DFT results

DFT-HSE06 gives Bi2CdMnO6 (space group R3, no. 146) a computed lowest direct bandgap of 2.10 eV.